Q: What does r²SCAN+rVV10 give for arsenopyrite-type RuSbTe (P21/c) (remark: without LO-TO splitting)?
A: The highest phonon wavenumber at q = 0 (without LO–TO splitting) is 258 cm-1.

Q: What does r²SCAN, for the best-conducting or the mean polarisation give for MgPtGa2 (Fm-3m)?
A: The lowest plasmon excitation energy (polarization-averaged or polarized along the best-conducting direction) is 15.55 eV.

Q: What does HSE06 give for CaBe2P2 (P-3m1)?
A: The calculated electronic band gap is 1.36 eV.

Task: estimate the r2SCAN result for BeRh2O4 (Fd-3m).
Answer: crystallographic density Dx 6.92 g cm⁻³, formation energy ΔEcp relative to the most competing phases 130 meV/atom and cohesive energy per atom 5.08 eV/atom

Task: estimate the r2SCAN result for VCrP2 (P-6m2).
Answer: calculated electronic band gap 0.00 eV

Q: What does r2SCAN give for SrTlIn (P63mc)?
A: The flat-surface absorptance averaged over the solar spectrum is 38 %, the plasmonic quality factor −ε1/ε2 at 300 nm is 0.87, the reflectance R at λ = 300 nm is 58 % and the daylight transmittance at a film thickness of 10 nm is 15 %.

Task: estimate the PBEsol result for Y2Mo10Rh3 (I4/mmm).
Answer: heat of formation -0.14 eV/atom

Q: What does HSE06 give for PbLaO2I (Cmcm)?
A: The calculated electronic band gap is 3.74 eV.

Task: estimate the r2SCAN result for PbS (P4/m).
Answer: heat of formation -0.60 eV/atom
Experimentally, PbS (Fm-3m) has a formation enthalpy of -0.5203 eV/atom (298 K).

Q: What does r2SCAN give for Ba2IrO4 (I4/mmm)?
A: The heat of formation is -2.13 eV/atom.

Q: What does r²SCAN+rVV10 give for AgTmS2 (I41md)?
A: The atomic volume is 20.9 Å3/atom.

Task: estimate the PBEsol result for RhCuBe2 (Fm-3m).
Answer: room-temperature resistivity 7.2 μΩ·cm